Calculated properties

According to DFT-PBEsol, Cd3O2S in P-3m1, No. 164 has a formation enthalpy of -0.82 eV/atom. According to DFT-PBE, HgZnS2 in P2 (-1.2% uniaxial strain along [001]) has an electron effective mass m* of 0.13 mₑ.